Calculations on dicalcium aluminate (Ca₂Al₂O₅) in Ima2, #46 with r²SCAN yield a rms displacement along one axis at 298 K (Ca) of 0.075 Å, a rms displacement along one axis at 298 K (Al) of 0.066 Å and a rms displacement along one axis at 298 K (O) of 0.076 Å.
With r²SCAN, we obtain for melilite-type Sm₂Be₂GeO₇ a rms displacement along one axis at 298 K (Sm) of 0.063 Å, a rms displacement along one axis at 298 K (Be) of 0.071 Å, a rms displacement along one axis at 298 K (Ge) of 0.056 Å and a rms displacement along one axis at 298 K (O) of 0.074 Å.
With r²SCAN, we obtain for Ag₂CdGeS₄ in Pna2₁, #33 a rms displacement along one axis at 298 K (Ag) of 0.187 Å, a rms displacement along one axis at 298 K (Cd) of 0.143 Å, a rms displacement along one axis at 298 K (Ge) of 0.106 Å and a rms displacement along one axis at 298 K (S) of 0.130 Å.
Calculations on Cs₂AgNbS₄ in Fddd, #70 with r2SCAN+rVV10 yield a rms displacement along one axis at 298 K (Cs) of 0.179 Å, a rms displacement along one axis at 298 K (Ag) of 0.177 Å, a rms displacement along one axis at 298 K (Nb) of 0.124 Å and a rms displacement along one axis at 298 K (S) of 0.155 Å.